DFT results

compound, space group, method, result
YSc6S8, "Fm-3m, #225", DFT (r2SCAN), real dielectric function ε1(633 nm) -1.8; absorptive part ε2 of the complex permittivity for 633 nm light 1.4
HfAu8, "I4/mmm, #139", DFT (r2SCAN), mean atomic volume 17.9 Å³/atom
tetragonal Nd2MoO6, "I41/acd, #142", DFT (r2SCAN), electron DOS mass mde 5.2 m_0; 300 K effective density of conduction-band states NC 3e+20 cm^-3; CB1–CB2 separation 0.00 eV; mh* 2.4 m_0; density of states effective mass of holes 9.6 m_0; effective density of states in the valence band at 300 K 7.5e+20 cm^-3
Ba6Au2Ga, "Fmmm, #69", r2SCAN+rVV10, crystallographic density Dx 5.72 g/cm^3
C4H10Bi, "P21/c, #14", r2SCAN+rVV10, electron effective mass 1.30 m_0
TbIrSi, "Pnma, #62", DFT (r2SCAN), "ε″ (interband, 0.5 eV) 27; ε″ (interband, 0.75 eV) 23; ε″ (interband, 1 eV) 22; ε″ (interband, 1.25 eV) 24; ε″ (interband, 1.5 eV) 20; ε″ (interband, 2 eV) 13"
AgPuBr5, C2/c, r2SCAN+rVV10, Pu atomic magnetic moment μ(Pu) 4.09 μ_B
La6RhZn2, "P-62m, #189", DFT (r2SCAN), total magnetic moment per atom 0.04 μB per atom
molybdenum diphosphide (MoP2), "C2/m, #12", DFT (r2SCAN), orbital-resolved DOS at EF for Mo 4d (eV⁻¹ per Mo atom) 0.39; orbital-resolved DOS at EF for P 3p (eV⁻¹ per P atom) 0.093
Ca3Rh4Si4, "I-43m, #217", DFT (r2SCAN), real dielectric function ε1(633 nm) 0.30; absorptive part ε2 of the complex permittivity for 633 nm light 10
YTiZn2, "P4/mmm, #123", DFT (r2SCAN), principal EFG component Vzz at the Zn site -0.70 ×10²¹ V/m²; EFG asymmetry (Zn) 0.63; Zn quadrupolar coupling magnitude 2.06 MHz; highest Zn NQR frequency 0.578 MHz
C11H12N4O3S, "P-1, #2", r2SCAN+rVV10 shifted to the HSE06 gap, direct absorption onset at α = 1 μm⁻¹ 3.66 eV; calculated excess of the optical onset over the energy gap 0.14 eV; direct absorption onset at α = 10 μm⁻¹ 3.79 eV; α_dir(589 nm) 0.00 per μm; ideal solar cell efficiency for a 0.5 μm thick absorber with direct absorption only 0.7 %
Ag2HgCl4, "I-4, #82", r2SCAN+rVV10, energy above the ground-state hull 71 meV per atom; crystal binding energy relative to isolated atoms 2.44 eV per atom; crystallographic density Dx 5.53 g/cm^3; formation energy with SOC -0.671 eV per atom
CaZn6Ga2, "P4/mmm, #123", DFT (r2SCAN), Ga–Ga nearest-neighbor distance 2.49 Å; Zn–Ga nearest-neighbor distance 2.52 Å; Zn–Zn nearest-neighbor distance 2.69 Å; Ca–Ga nearest-neighbor distance 3.18 Å
HgMnF2, "R-3m, #166", r2SCAN+U+rVV10, "ε″ (interband, 0.5 eV) 0.00; ε″ (interband, 0.75 eV) 0.00; ε″ (interband, 1 eV) 0.00; ε″ (interband, 1.25 eV) 0.20; ε″ (interband, 1.5 eV) 15; ε″ (interband, 2 eV) 10"
Na3AlP3O9N, P213, DFT (r2SCAN), E(VB) − E(VB−1) 0.00 eV
CaSe4Br6, "P-1, #2", hybrid DFT (HSE06), calculated electronic band gap 2.29 eV
SrMgAu2Ga, I-4m2, DFT (r2SCAN), "abs. cross section per particle volume (small sphere in water, 400–700 nm) 29 μm²/μm³; abs. cross section per particle volume (small sphere in water, 700–1350 nm) 4.1 μm²/μm³"
Sc4SiAsTe2, "P2/m, #10", DFT (r2SCAN), electron occupation of the 3d subshell per scandium atom 1.8; occupied Sc 3d band center relative to the Fermi level -2.70 eV; electron occupation of the 3p subshell per silicon atom 3.4; occupied Si 3p band center relative to the Fermi level -2.10 eV; electron occupation of the 4s subshell per arsenic atom 1.6; occupied As 4s band center relative to the Fermi level -11.38 eV
Ag3Te2Cl2, "C2/m, #12", r2SCAN+rVV10, D(EF) 0.31 per eV per atom
beta-iron selenide, "P4/nmm, #129", r2SCAN+rVV10, largest spin magnetic moment in an atom-centered sphere 3.05 μ_B
RbIrSbO6, "P312, #149", DFT (r2SCAN), in-plane electron effective mass m*ab 1.5 m_0; c-axis electron effective mass 15 m_0
MnTaS4, "C2/m, #12", r2SCAN+rVV10, "ε″ (interband, 0.5 eV) 17; ε″ (interband, 0.75 eV) 10; ε″ (interband, 1 eV) 7.5; ε″ (interband, 1.25 eV) 4.1; ε″ (interband, 1.5 eV) 6.6; ε″ (interband, 2 eV) 9.5"
Li2TiV3O8, "R-3m, #166", r2SCAN+U, "ε″ (interband, 3 eV) 0.25; ε″ (interband, 5 eV) 3.3"